Simulation summary

amorphous Ga-Zn oxide (Ga:Zn = 2:1), Zn atom (neighbours O at 1.87, 1.98, 1.99 and 2.10 Å; nearest metal Ga at 2.77 Å), defect-free, quenched sample 7 by HSE06 ΔSCF on r2SCAN geometries (remark: not checked against measurements; a learned potential made the glass) -> zinc 2p core-level binding energy minus its mean value in the film without defects 0.45 eV
amorphous gallium zinc oxide with an atomic Ga:Zn ratio of 1:2, Zn atom (with a share of the trapped electrons; neighbours O at 1.92, 2.03 and 2.25 Å; nearest metal Ga at 2.37 Å; 2.36 Å from the defect) at interstitial H (charge -1; as a hydroxyl; nearest metals Zn at 2.3 Å, Zn at 2.4 Å, Zn at 2.4 Å, Zn at 2.7 Å and Ga at 2.9 Å) by r2SCAN ΔSCF (remark: not checked against measurements; a learned potential made the glass; it may ionize in a larger cell; metals trap two of the electrons, and in HSE06 such forms are almost never as stable as charge +1; includes a lasting rearrangement of the glass; without the cell's charged background, about 0.2 eV higher per unit of positive charge) -> zinc 2p core-level binding energy minus its mean value in the film without defects -0.16 eV
amorphous In-Ga-Zn-O (In:Ga:Zn = 3:2:1), Zn atom (with a share of the trapped electrons; neighbours O at 1.91, 1.97 and 2.06 Å; nearest metal Ga at 2.52 Å; 2.91 Å from the defect) at interstitial H (charge -1; as a hydroxyl; nearest metals Ga at 2.4 Å, In at 2.8 Å, Zn at 2.9 Å, Zn at 3.0 Å and Ga at 3.6 Å) by r2SCAN ΔSCF (remark: not checked against measurements; a learned potential made the glass; it may ionize in a larger cell; metals trap two of the electrons, and in HSE06 such forms are almost never as stable as charge +1; includes a lasting rearrangement of the glass; without the cell's charged background, about 0.2 eV higher per unit of positive charge) -> zinc 2p core-level binding energy minus its mean value in the film without defects -0.31 eV
zinc-blende ZnSe (F-43m), interstitial H next to interstitial H, charge 0, atom: Zn with 4 Se at 2.44 to 2.46 Å, 4.6 Å from the defect by HSE06 ΔSCF on r2SCAN geometries (remark: such values missed their lab check, which had only other elements) -> Zn 2p BE shift vs. pristine crystal -0.02 eV
amorphous In-Ga-Zn-O (In:Ga:Zn = 1:3:6), Zn atom (neighbours O at 1.89, 2.00 and 2.02 Å; H at 1.65 Å; nearest metal Zn at 2.90 Å; 1.65 Å from the defect) at an O vacancy holding one H (charge +1; as H on metal; the missing O was bonded to 1 In, 1 Ga and 2 Zn; nearest metals Zn at 1.9 Å, Zn at 2.0 Å, Ga at 2.4 Å, In at 2.4 Å and Zn at 2.9 Å) by HSE06 ΔSCF on r2SCAN geometries (remark: not checked against measurements; a learned potential made the glass; without the cell's charged background, about 0.2 eV higher per unit of positive charge) -> zinc 2p core-level binding energy minus its mean value in the film without defects 0.54 eV
amorphous In-Ga-Zn-O (In:Ga:Zn = 1:1:4), Zn atom (with a share of the trapped electrons; neighbours O at 2.04, 2.07 and 2.11 Å; nearest metal Zn at 2.67 Å; 1.57 Å from the defect) at an O vacancy with one H 3.4 Å away (charge -1; as H on metal; the missing O was bonded to 1 Ga and 2 Zn; the metals nearest to the vacant site are Zn at 1.6 Å, Zn at 1.7 Å, Zn at 2.1 Å, Zn at 2.2 Å and Zn at 3.3 Å) by HSE06 ΔSCF on r2SCAN geometries (remark: not checked against measurements; a learned potential made the glass; it may ionize in a larger cell; metals trap two of the electrons, and in HSE06 such forms are almost never as stable as charge +1; includes a lasting rearrangement of the glass; without the cell's charged background, about 0.2 eV higher per unit of positive charge) -> zinc 2p core-level binding energy minus its mean value in the film without defects -0.08 eV
amorphous indium zinc oxide with an atomic In:Zn ratio of 1:2, Zn atom (neighbours O at 1.94, 1.96 and 2.03 Å; H at 1.66 Å; nearest metal Zn at 2.95 Å; 1.66 Å from the defect) at an O vacancy holding one H (charge +1; as H on metal; the missing O was bonded to 4 Zn; nearest metals Zn at 1.8 Å, Zn at 1.8 Å, Zn at 2.0 Å, Zn at 2.4 Å and Zn at 3.1 Å) by LAK ΔSCF on r2SCAN geometries (remark: not checked against measurements; a learned potential made the glass; without the cell's charged background, about 0.2 eV higher per unit of positive charge) -> zinc 2p core-level binding energy minus its mean value in the film without defects 0.25 eV
amorphous In-Ga-Zn oxide (In:Ga:Zn = 2:1:2), Zn atom (with a share of the trapped electrons; neighbours O at 1.89, 1.89 and 1.93 Å; nearest metal Zn at 2.85 Å; 2.54 Å from the defect) at an O vacancy (charge 0; the missing O was bonded to 1 In and 3 Zn; nearest metals Zn at 1.5 Å, In at 1.9 Å, Zn at 2.3 Å, Zn at 2.5 Å and Zn at 3.7 Å) by LAK ΔSCF on r2SCAN geometries (remark: not checked against measurements; a learned potential made the glass) -> zinc 2p core-level binding energy minus its mean value in the film without defects 0.48 eV
amorphous indium zinc oxide with an atomic In:Zn ratio of 1:3, Zn atom (neighbours O at 1.97, 1.99, 2.00 and 2.00 Å; nearest metal Zn at 2.75 Å), quenched, defect-free, sample ID 6 by LAK ΔSCF on r2SCAN geometries (remark: not checked against measurements; a learned potential made the glass) -> zinc 2p core-level binding energy minus its mean value in the film without defects -0.28 eV
amorphous In-Ga-Zn-O (In:Ga:Zn = 5:1:3), Zn atom (neighbours O at 1.97, 2.04, 2.07 and 2.16 Å; H at 1.73 Å; nearest metal In at 2.99 Å; 1.52 Å from the defect) at an O vacancy holding one H (charge -1; as H on metal; the missing O was bonded to 1 In, 1 Ga and 1 Zn; nearest metals Zn at 1.5 Å, In at 2.1 Å, Ga at 2.5 Å, Zn at 3.3 Å and Zn at 3.4 Å) by HSE06 ΔSCF on r2SCAN geometries (remark: not checked against measurements; a learned potential made the glass; it may ionize in a larger cell; metals trap two of the electrons, and in HSE06 such forms are almost never as stable as charge +1; without the cell's charged background, about 0.2 eV higher per unit of positive charge) -> zinc 2p core-level binding energy minus its mean value in the film without defects -0.55 eV
zinc-blende ZnS (F-43m), complex of a S-site vacancy and a S-site vacancy, charge 0, atom: Zn with 3 S at 2.26 to 2.27 Å, 2.7 Å from the defect by PBEsol ΔSCF on r2SCAN geometries (remark: such values missed their lab check, which had only other elements) -> Zn 2p BE shift vs. pristine crystal 0.48 eV
InGaZnO4 quenched into the amorphous state at 3 K ps⁻¹, Zn atom (neighbours O at 1.91, 1.97 and 2.05 Å; H at 1.87 Å; nearest metal Zn at 3.12 Å; 1.87 Å from the defect) at an O vacancy holding one H (charge +1; as H on metal; the missing O was bonded to 2 In and 2 Zn; nearest metals Zn at 1.9 Å, In at 2.0 Å, Zn at 2.3 Å, In at 2.4 Å and Ga at 3.4 Å) by r2SCAN ΔSCF (remark: not checked against measurements; a learned potential made the glass; without the cell's charged background, about 0.2 eV higher per unit of positive charge) -> zinc 2p core-level binding energy minus its mean value in the film without defects 0.32 eV